Calculated properties

A loss peak (mostly the Si-O stretch of O bonded to Hf and Si) in the infrared difference spectrum (after less before, reacting groups only, field normal to the surface, 20 cm-1 line width) of the step Hf-O-H* + Hf(NMe2)4 → Hf-O-Hf(NMe2)3* + HNMe2 (earlier: HfCl4 binds at O-H and loses Cl as HCl, then H2O replaces the grafted group's Cl with OH, releasing HCl (three times)) on hydroxylated α-cristobalite SiO$_2$(101) (single silanols, 4.9 OH/nm²) (cell covering 1.6 square nanometres) was studied in r2SCAN+rVV10 (remark: such values missed their lab check in r2SCAN+rVV10; the product may have lower forms), where its harmonic frequency equals 1055 cm^-1.